Rb2CdPaSe4 [P2/m] by DFT-HSE06 -> calculated band gap 2.12 eV
Mg6PdAu [I4/mmm] by DFT-r2SCAN -> mean Bader charge (Mg) 0.89 e, mean Bader charge (Pd) -2.64 e, mean Bader charge (Au) -2.68 e
tetragonal magnesium orthosilicate [I4̄2d] by r2SCAN shifted to the HSE06 gap -> refractive index at long wavelengths 1.61, electronic permittivity 2.59, refractive index at 589 nm 1.62, birefringence at long wavelengths 0.005, birefringence at 589 nm 0.005, Abbe number 71 [lab value: Mg2SiO4 (forsterite, Pnma): size of the birefringence 0.035 (at 589 nm, gamma minus alpha); Mg2SiO4 (olivine): refractive index 1.651 (at 589 nm, mean index)]
monoclinic Pd₈InAl₂ [C2/m] by DFT-r2SCAN -> elastic constant (C11) 229 GPa, elastic constant (C12) 142 GPa, elastic constant (C13) 109 GPa, elastic constant (C22) 216 GPa, elastic constant (C23) 138 GPa, elastic constant (C33) 244 GPa
orthorhombic Na₂CuAs [Cmcm] by DFT-r2SCAN -> hole mass (along c) 0.38 m_e, hole mass (along a) 0.92 m_e, hole mass (along b) 1.4 m_e
tetragonal ZnAlBS₄ [I4̄] by DFT-r2SCAN -> mean Bader basin volume (Zn) 12.9 Å³, mean Bader basin volume (Al) 5.3 Å³, mean Bader basin volume (B) 3.7 Å³, mean Bader basin volume (S) 27.3 Å³
monoclinic Ni₃Cu₄Zn [C2/m] by DFT-r2SCAN -> volume 11.2 Å³/atom
triclinic TlHg₂InF₈ [P1̄] by DFT-r2SCAN -> distance to the next valence band 1.21 eV